AcCu3 (R-3m, no. 166)
functional: RPA on RPBE's orbitals, for r²SCAN+rVV10's lowest face
RPA surface energy: 1.10 J m⁻²